Calculated properties

## Ag2Sn2SiGeSe8 (C2)
GGA-PBEsol results
average volume per atom: 28 Å³/atom

## Mg4Sn3Se5Te2 (R3m)
GGA-PBEsol results
average volume per atom: 24 Å³/atom

## triclinic C34H54Se2 (No. 2)
rVV10 results
average volume per atom: 8 Å³/atom

## hexagonal Sc2SnN (No. 194)
PET-MAD-S 1.6 (machine-learned potential) results
remark: without LO-TO splitting
top zone-centre optical mode: 463 cm^-1

## SrMoF6 (R-3)
CHGNet 0.3.0 (machine-learned potential) results
lowest ω_opt(Γ) (< 0 if imaginary): 26.39 cm^-1

## chalcopyrite CuBSe2, -3% biaxial strain in the (001) plane
GGA-PBEsol results
average volume per atom: 16 Å³/atom

## CuInW2O8 (C2/c)
HSE results
calculated band-gap energy: 1.6 eV

## monoclinic WP4 (No. 15)
GGA-PBEsol results
K_0: 154 GPa

## HfTiSSe3 (Pm), +1.5% shear strain between [010] and [100]
vdW-DF-C09 results
electronic density of states near the Fermi level (within about 0.2 eV): 0.124 states/eV per atom

## hexagonal Fe6AlGaB (No. 174), no spin
GGA-PBEsol results
lattice parameter a: 6.412 angstrom
unit-cell edge length c: 2.604 angstrom
crystallographic density D_x: 7.926 g cm⁻³
average nearest-neighbour interatomic distance: 2.224 angstrom

## triclinic C20H8I2Mn2O8S2 (No. 2)
r2SCAN+rVV10 results
calculated band-gap energy: 2.0 eV

## trigonal ordered Si0.25Ge0.75 (No. 156), +3% biaxial strain in the (0001) plane, other dimensions held
LDA results
strain energy: 22.73 meV atom⁻¹
avg. in-plane stress (+ = tension): 5.308 GPa